Computed values

* trigonal Al3 In5 N8 in P3m1, #156: r2SCAN electron band mass 0.13 m_0
* trigonal N2 Ti1 V1 in P-3m1, #164: LDA (remark: doubtful: it includes the strain energy of another functional's geometry) formation enthalpy -1.67 eV per atom
* spinel ZnNi2O4: CHGNet 0.3.0 (machine-learned potential) average volume per atom 10.3 A^3/atom
* SnSi4C5 in P3m1, +1.12% shear strain between [1-100] and [11-20]: PBE mean nearest-neighbor separation 1.909 Å, shortest bond length from C to its first coordination sphere 1.850 Å, longest C bond length in the first coordination shell 2.066 Å
* trigonal S3 Se1 W2 in P-3m1, #164: MACE-MPA-0+D3(BJ) (machine-learned potential) formation enthalpy -0.86 eV per atom
* rock-salt lead monotelluride, -2% biaxial strain in the (001) plane: GFN1-xTB (tight binding) strain energy per atom 24.34 meV/atom, ⟨σ∥⟩ (tension positive) -6.634 GPa
* Ti3Nb2N5 in R-3m, at 12 GPa: PBE average volume per atom 9.7 A^3/atom
* GaAlN2 in R3m, +2.25% shear strain between [11-20] and [1-100]: SevenNet-0 (machine-learned potential) strain energy per atom 2.001 meV/atom, tangential stress 2.550 GPa
* trigonal Al1 C2 Nb1 in P3m1, #156: PBE formation enthalpy -0.02 eV per atom
* tetragonal Pb3 S2 Se1 in I4/mmm, #139: PBEsol (remark: without LO-TO splitting) top zone-centre optical mode 185 cm-1
* trigonal As3 Ga1 Sb2 in P3m1, #156, on the lattice of In2GaAs3: PBEsol mean nearest-neighbor separation 2.711 Å, Sb-site bond length averaged over the 4 nearest neighbours 2.812 Å
* tetragonal Ni1 Ru1 in P4/mmm, #123, +3% uniaxial strain along [100], other dimensions held: BLYP calculated band gap Eg 0.00 eV
* orthorhombic scandium orthotantalate (ScTaO4) in Pnc2, #30: PBEsol min. optical phonon freq. at Γ (imag. as negative) 132.9 cm-1
* cubic Al2 Li1 Ni1 in Fm-3m, #225, at 8 GPa: PBE near-Fermi-level density of states (DOS, window half-width ≈ 0.2 eV) 0.240 states/eV per atom, average electron speed at the Fermi level 9.463 10⁵ m/s
* hexagonal boron nitride, -3% biaxial strain in the (0001) plane: rev-vdW-DF2 perpendicular strain ε⊥ along the (0001) normal -0.518 %
* tetragonal As2 Cu3 Pt1 in P-4m2, #115: RPBE near-Fermi-level density of states (DOS, window half-width ≈ 0.2 eV) 0.368 states/eV per atom
* rhombohedral Hf1 P2 Zn1 in R3m, #160, at 1 GPa: PET-MAD-S 1.6 (machine-learned potential) average volume per atom 22.2 A^3/atom
* Hf2 Pt2 S5 Se3, 2D slab, +0.75% biaxial strain in its plane: PBEsol ionization energy 5.73 eV
* orthorhombic B2 Co3 Ni1 in Fmm2, #42, -0.75% uniaxial strain along [010]: vdW-DF-cx near-Fermi-level density of states (DOS, window half-width ≈ 0.2 eV) 1.233 states/eV per atom, spin polarization near EF -51.08 %, highest spin magnetic moment among all atomic sites 0.793 μB
* orthorhombic As4 Na4 Sb1 Ta1 in I222, #23: PBE average volume per atom 29.1 A^3/atom
* GdAg6Ge4 in Amm2: PBE+U formation enthalpy -0.02 eV per atom
* LiPSe2 in Cc: PBE formation enthalpy -0.52 eV per atom
* monoclinic C1 Mn1 Na3 O7 P1 in P21/m, #11, -1% uniaxial strain along [001]: PBE+U highest spin magnetic moment among all atomic sites 4.636 μB
* Ga2AlB3P6 in Amm2: PBE+D3(BJ) formation enthalpy 0.52 eV per atom
* Sn2ZnS2Se in Imm2: PET-OMat-S (machine-learned potential) formation enthalpy -0.36 eV per atom
* ZnSiO3 in R32, -1% biaxial strain in the (0001) plane: HSE06@PBE calculated minimum direct band gap 5.836 eV
* trigonal N2 Pb1 Si1 in P3m1, #156, +1% biaxial strain in the (0001) plane, other dimensions held: MACE-MPA-0+D3(BJ) (machine-learned potential) strain energy per atom 2.541 meV/atom, ⟨σ∥⟩ (tension positive) 2.508 GPa
* rhombohedral Hf1 N1 O1 Sn1 in R3m, #160: LDA near-Fermi-level density of states (DOS, window half-width ≈ 0.2 eV) 0.123 states/eV per atom
* monoclinic Se5 Te3 W4 in Cm, #8, +1.6% biaxial strain in the (100) plane: PBEsol calculated band gap Eg 0.60 eV
* orthorhombic Al12 Cu1 Ru1 in Amm2, #38, at 10 GPa: PBEsol min. optical phonon freq. at Γ (imag. as negative) -43.36 cm-1
* VMoGe4 in P21/m: PBE average volume per atom 16.0 A^3/atom
* wurtzite SiGe: GFN1-xTB (tight binding) direction-averaged hole mass mh (harmonic mean) 0.268 m_0